We ran LDA on rock-salt ScN and found that its Poisson's ratio (Hill average) is 0.191, its longitudinal speed of sound in a polycrystal is 9.999 km/s, its transverse speed of sound in a polycrystal is 6.183 km/s and its elastic Debye temperature is 916.3 K. Experimentally, ScN (Fm-3m) has a Debye temperature of 721 K.

When Na₂NiF₆ (space group Fm-3m) is calculated with PBE, the Poisson's ratio (Hill average) is 0.294, the longitudinal speed of sound in a polycrystal is 3.858 km/s, the transverse speed of sound in a polycrystal is 2.082 km/s and the elastic Debye temperature is 297.2 K.

We ran r²SCAN+rVV10 on GeH (space group P-3m1) (remark: doubtful: two programs disagree under rev-vdW-DF2) and found that its Poisson's ratio (Hill average) is 0.190.

When BaAl₂ (space group Fd-3m) is calculated with rev-vdW-DF2, the Poisson's ratio (Hill average) is 0.212, the longitudinal speed of sound in a polycrystal is 4.519 km/s, the transverse speed of sound in a polycrystal is 2.731 km/s and the elastic Debye temperature is 303.4 K.